Task: estimate the HSE06 result for Ta₃Ti₃N₄ in P4mm, tetragonal (same cell size and shape as Ta₃W₃N₄).
Answer: density of states N(E) averaged over approximately EF ± 0.2 eV 0.410 states/eV per atom

Task: estimate the PBEsol result for Sr₂CdBi₂ in Cmc2₁, orthorhombic (same cell size and shape as Sr₂CdSb₂) (remark: without LO-TO splitting).
Answer: ω_max(Γ) 152 cm⁻¹

Q: What does HSEsol give for AgTaSe₃ in Cmcm, orthorhombic?
A: The average volume per atom is 20.7 Å³ per atom.

Q: What does MS-PBEl give for IrCu2Al in F-43m?
A: The formation energy per atom is -0.32 eV/atom.

Task: estimate the PBEsol result for Zr₅Co in P4/mmm, tetragonal (remark: without LO-TO splitting).
Answer: ω_max(Γ) 208 cm⁻¹

Q: What does r2SCAN give for CsSrIrH₆ in F4̄3m, cubic?
A: The lowest optical-branch frequency at the BZ center (negative for an imaginary mode) is 67.12 cm⁻¹, the mean high-frequency relative permittivity is 3.363, the polarization-averaged long-wavelength refractive index is 1.834 and the refractive index difference ne − no is 0.000.

Task: estimate the PBEsol+DMFT result for ordered Ta₀.₇₅Nb₀.₂₅ in Cmcm, orthorhombic.
Answer: largest local d moment surviving at long times in the paramagnet 0.121 μB, maximum short-time (τ = 0) d-shell moment 1.732 μB and quasiparticle mass renormalization 1.028

Q: What does r2SCAN+SOC give for GePb₂ in P3m1, trigonal?
A: The formation energy per atom is 0.23 eV/atom.